DFT results

| Formula | Case | Theory | Remark | Result |
|---|---|---|---|---|
| dimerized Si(100) (2×1) with a monolayer of H, one on each dimer atom | surface Si atom (bonded to 3 Si, and to Mn of the adsorbate; 0.1 Å above the adsorbate-free surface's top heavy atom) beside the adsorbed product of the step Si-H* + Mn(EtCp)2 → Si-Mn(EtCp)* + EtCpH, at a coverage of 0.85/nm² | PBEsol ΔSCF on r2SCAN+rVV10 geometries | its lab check passed, but had no case like this; the product may have lower forms | E_B(Si 2p3/2) (adsorbate-free surface E_vac = 0, calibrated to one experimental line) 103.72 eV; Si 2p3/2 BE shift from the substrate signal -0.27 eV |
| low-density a-SiO2 | reaction Si-O + HCl → Si-Cl + H-O of one molecule with one Si-O bond, minimum over the sampled bonds of this type | r2SCAN+rVV10 | barely checked against measurements; the glass is a bond-switching model; probably about 0.2 eV too low, to judge by coupled cluster on molecules; the attacked bond doesn't fully break | transition-state energy relative to the gas-phase molecule and pristine glass 0.60 eV |